Calculated properties

When the reaction Ru(CH2CHCHCH)(PhEt)* → Ru(PhEt)* + CH2CHCHCH* on Ru(0001) (PhEt: ethylbenzene) is calculated with r2SCAN+rVV10//rev-vdW-DF2 (remark: this method puts whole depositions too far uphill), the reaction energy at infinite separation of the adsorbed species is -0.37 eV.
We ran optB88-vdW//r2SCAN+rVV10 on the reaction [C2H5O]* + Hf(NMe2)4 → NMe2* + [C2H5O]Hf(NMe2)3 (Hf(NMe2)4 = tetrakis(dimethylamido)hafnium) at a full inhibitor layer of ethanol (bound by EtOH → C2H5O* + ½ H2; 5.9 per nm²) on bare molybdenum(110) (simulation cell cross-section 1.54 nm²) (remark: not checked against measurements; the separated products may be too high) and found that its overall reaction energy, separated reactants to separated products is 0.71 eV.